Compound & Space group & Functional & Volume [Å³/atom] \\
\hline
CoY₆Sb₂ & P6̄2m, #189 & DFT (PBEsol) & 26 \\
ordered GaSe₀.₅S₀.₅ & R3m, #160 & r2SCAN+D3(BJ) & 23 \\